Simulation summary

formula; symmetry; case; method; result
Ca4Pd3Zn; Pmm2, #25; -; DFT (r2SCAN); density of states within about 0.4 eV of the Fermi level 0.431 states/eV per atom
Sc2Pt3Sn; P-3m1; (10-10) surface, 11.9 Å film; DFT-PBEsol; work function 4.08 eV